r²SCAN predicts that the Sc$_{3}$PdAg$_{2}$(101) surface [P4/mmm, #123] (9.5 Å slab) has a surface energy of 1.5 J/m2.
HISS predicts that the (001) surface of KMnO4 [Pnma] (7.4 Å film) has an ionization potential of 9.4 eV.